Calculated properties

With r2SCAN+rVV10, we obtain for the reaction HfCp(NMe2)3 → C11H22HfN3* + H* (by C-H scission; HfCp(NMe2)3 = (cyclopentadienyl)tris(dimethylamido)hafnium) at a full inhibitor layer of benzenethiol (bound by PhSH → C6H5* + S* + ½ H2; 1.9 per nm²) on clean ruthenium (0001) surface (cell footprint 1.57 nm²) (remark: not checked against measurements; the inhibitors move aside, over an unknown barrier) a transition-state energy relative to the separated reactants of 1.20 eV, an activation barrier from the adsorbed state of 2.15 eV and a ΔE_TS = E_TS(with inhibitor) − E_TS(without inhibitor), best site on each surface of 4.25 eV.
With rev-vdW-DF2//r2SCAN+rVV10, we obtain for the reaction O-H* + MoCl5 → O-MoCl4* + HCl at a full inhibitor layer of butyl(dimethylamino)dimethylsilane (bound by SiMe2(nBu)(NMe2) + H* → SiC6H15* + C2H7N; 2.7 per nm²), less one molecule per cell, on a-Al2O3 with a surface OH coverage of 7.2 per nm² (cell footprint 1.11 nm²) (remark: not checked against measurements; an unconfirmed saddle; one patch of a glass that a learned potential made; the reference layer relaxed to a lower form; the slab has a lower form) a transition-state energy relative to the separated reactants of 0.14 eV, an activation barrier from the adsorbed state of 1.12 eV and a ΔE_TS = E_TS(with inhibitor) − E_TS(without inhibitor), best site on each surface of 1.15 eV.
With r2SCAN+rVV10, we obtain for the reaction Si-O + H2O → Si-OH + H-O of one molecule with one Si-O bond in low-density amorphous SiO2 network (lowest identified by screening such bonds) (remark: barely checked against measurements; the glass is a bond-switching model; probably about 0.2 eV too low, to judge by coupled cluster on molecules) an energy of the transition state with respect to the separated reactants (free molecule and glass) of 0.39 eV.
Calculations on the reaction MoCl5 → MoCl4* + Cl* at a full inhibitor layer of hexafluoroacetylacetone (enol) (bound by Hhfac → C5HO2F6* + ½ H2; 2.0 per nm²), less one molecule per cell, on bare W(110) (1.48 nm² cell) with r2SCAN+rVV10 (remark: not checked against measurements; from a constrained structure, not a true saddle) yield a transition-state energy relative to the separated reactants of -6.23 eV and a ΔE_TS = E_TS(with inhibitor) − E_TS(without inhibitor), best site on each surface of 0.53 eV.
With optB88-vdW//r2SCAN+rVV10, we obtain for the reaction N-H* + HfCl4 → N-HfCl3* + HCl at a full inhibitor layer of trichloro(propyl)silane (bound by Si(nPr)Cl3 + H* → SiC3H7Cl2* + HCl; 2.6 per nm²) on amorphous Si3N4 with surface densities of 4.3 NH2 and 4.3 NH per nm² (cell footprint 1.16 nm²) (remark: not checked against measurements; an unconfirmed saddle; its edge-sharing tetrahedra may be unusually reactive; one patch of a glass that a learned potential made; the slab has a lower form) a transition-state energy relative to the separated reactants of 1.36 eV, an activation barrier from the adsorbed state of 2.17 eV and a ΔE_TS = E_TS(with inhibitor) − E_TS(without inhibitor), best site on each surface of 2.58 eV.
With HSE06-D3(BJ)//r2SCAN+rVV10, we obtain for the reaction [C4H4N]* + HfCl4 → Cl* + [C4H4N]HfCl3 at a full inhibitor layer of pyrrole (bound by pyrrole + OH* → C4H4N* + H2O; 3.3 per nm²) on a-HfO2 with a surface OH coverage of 6.7 per nm² (cell footprint 1.19 nm²) (remark: not checked against measurements; from a constrained structure, not a true saddle; one patch of a glass that a learned potential made; the products lie above the transition state) a transition-state energy relative to the separated reactants of -0.63 eV.
With rev-vdW-DF2 on r2SCAN+rVV10 geometries, we obtain for the reaction Si-H + H2O → Si-OH + H2 of one molecule with one Si-H bond in hydrogenated amorphous silicon (a-Si:H) containing 10% hydrogen (H12Si108 supercell) (at one 1.5 Å bond picked for a low transition state, with the attacked Si bonded to H at 1.50, Si at 2.30, Si at 2.32 and Si at 2.32 Å, and the leaving H to 1 Si) (remark: barely checked against measurements; a learned potential made the glass; some cells of the glass have a lower form; probably about 0.2 eV too low, to judge by coupled cluster on molecules) an energy of the transition state with respect to the separated reactants (free molecule and glass) of 1.06 eV.
Calculations on the reaction MoF6 → MoF5* + F* at a full inhibitor layer of aniline (bound by aniline → C6H6N* + ½ H2; 4.5 per nm²) on bare (100) face of TiN (cell footprint 1.78 nm²) with optB88-vdW//r2SCAN+rVV10 (remark: not checked against measurements; the top may be a constrained point on the way into the layer) yield a transition-state energy relative to the separated reactants of 0.39 eV and a ΔE_TS = E_TS(with inhibitor) − E_TS(without inhibitor), best site on each surface of 4.35 eV.
Calculations on the reaction MoCp2H2 → MoH(C5H5)2* + H* (MoCp2H2 = bis(cyclopentadienyl)dihydridomolybdenum) on clean molybdenum (110) surface (cell footprint 1.12 nm²) with r2SCAN+rVV10 (remark: this method missed its lab check on barriers; a lower path may exist; the saddle may be that of another motion) yield a transition-state energy relative to the separated reactants of -3.27 eV.
Calculations on the reaction Si-OH + H2 → Si-H + H2O of one molecule with one Si-OH bond in non-crystalline SiO2 with 1 mol of OH per 6 mol of Si (simulation cell Si36O75H6) (scission of one typical 1.62 Å bond, first shell of attacked Si: 4 O, of departing O: 1 H + 1 Si, O-centered angle involving this bond 124°) with rev-vdW-DF2 on r2SCAN+rVV10 geometries (remark: barely checked against measurements; the glass is a bond-switching model; probably about 0.2 eV too low, to judge by coupled cluster on molecules) yield an energy of the transition state with respect to the separated reactants (free molecule and glass) of 2.22 eV and an energy barrier relative to the most stable pre-reaction complex at the bond of 2.13 eV.